DFT results

CaBi2O6 (No. 162) by DFT-r2SCAN → hole mass (harmonic mean over directions) 3.598 m_e
C2H3As (Cmc21) by rVV10 → hole mass (harmonic mean over directions) 1.601 m_e
NaAl2S3I (Cm) by DFT-HSE06 (remark: doubtful) → hole mass (harmonic mean over directions) 0.725 m_e
HgZn6S7 (No. 160) by DFT-PBEsol → hole mass (harmonic mean over directions) 0.510 m_e